Calculated properties

Crystal & Space group & Method & Theoretical electronic band gap from the Lebeda–Aschebrock–Kümmel (LAK) meta-GGA [eV] \\
\hline
AlMg$_{2}$LuTe$_{5}$ & R-3m & LAK & 0.00 \\